Computed values

Q: What does transition-state theory on RPBE//r²SCAN+rVV10 give for the etch step (*Si)3SiBr + HCl(g) → (*Si)2SiBrCl + *SiH (HCl breaking the Si-Si back bond) on Si(111) with a single hydrogen atom chemisorbed on each first-layer silicon atom (cell area 1.15 nm²) (remark: r2SCAN+rVV10 missed its lab check on barriers; a higher saddle may lie on the way; a lower path may exist; other bonds change too)?
A: The log10 of the forward rate per vacant site (s⁻¹) from the gas at a reactant partial pressure of 1 Torr and 25 °C is -37.1, the log10 of the forward rate per vacant site (s⁻¹) from the gas at a reactant partial pressure of 1 Torr and 250 °C is -20.0 and the log10 of the forward rate per vacant site (s⁻¹) from the gas at a reactant partial pressure of 1 Torr and 600 °C is -10.8.

Task: estimate the transition-state theory on r²SCAN+rVV10 result for the reaction O-Sb(OEt)2* + H2S → O-Sb(OEt)(SH)* + EtOH (co-reactant's ligand exchange; following O-H* + Sb(OEt)3 → O-Sb(OEt)2* + EtOH; the grafted Sb is bonded to one O of the surface) on hydroxylated α-cristobalite SiO₂(101) with 4.9 single silanols per nm² (1.63 nm² supercell) (remark: this method missed its lab check on barriers).
Answer: log10 of the rate in s⁻¹ per unoccupied site for gas-phase reactant at 1 Torr crossing the barrier at 100 °C 1.5, log10 of the rate in s⁻¹ per unoccupied site for gas-phase reactant at 1 Torr crossing the barrier at 200 °C 1.5, log10 of the rate in s⁻¹ per unoccupied site for gas-phase reactant at 1 Torr crossing the barrier at 300 °C 1.5, log10 of the rate in s⁻¹ per unoccupied site for gas-phase reactant at 1 Torr crossing the barrier at 400 °C 1.5, log10 k_ads→TS (k in s⁻¹) at 100 °C 6.4 and log10 k_ads→TS (k in s⁻¹) at 200 °C 7.4

Task: estimate the transition-state theory on r²SCAN+rVV10 result for the etch step (*Ge)GeH2F + H2O(g) → *GeH + GeH2F(OH)(g) (H2O breaking the last Ge-Ge back bond) on Ge(111) with a single hydrogen atom chemisorbed on each first-layer germanium atom (cell area 1.25 nm²) (remark: this method missed its lab check on barriers).
Answer: log10 of the forward rate per vacant site (s⁻¹) from the gas at a reactant partial pressure of 1 Torr and 25 °C -18.6, log10 of the forward rate per vacant site (s⁻¹) from the gas at a reactant partial pressure of 1 Torr and 250 °C -9.7, log10 of the forward rate per vacant site (s⁻¹) from the gas at a reactant partial pressure of 1 Torr and 600 °C -4.9, log10 of the elementary-step rate constant in s⁻¹ from the adsorbed state at T = 25 °C -13.3, log10 of the elementary-step rate constant in s⁻¹ from the adsorbed state at T = 250 °C -2.4 and log10 of the elementary-step rate constant in s⁻¹ from the adsorbed state at T = 600 °C 3.4